Crystal	Symmetry	Case	Theory	Volume per atom [A^3/atom]
Mg₂Zn₂SO₃	Cm	-	GGA-PBEsol	13.6
SrNi₃ZnAl	P2/m	-	r2SCAN+SOC	15.7
Tl2PdCl3Br	Amm2	-0.8% uniaxial strain along [001]	GGA-PBEsol	30.2
La₂InTe	Cmcm	-	LDA	31.7